DFT results

DFT-r2SCAN predicts that orthorhombic Sr3LaAl8 [Pmma] has a bulk modulus B of 51 GPa.

r²SCAN+rVV10 predicts that Na3Zn4InF12 [Pm] has a bulk modulus B of 78 GPa.